DFT results

With HSE06@PBE, we obtain for a sheet of Zr3Cl4F2 (+0.75% uniaxial strain in its plane, at right angles to a shortest lattice vector) a calculated smallest valence-to-conduction band gap at the same k-point of 1.899 eV.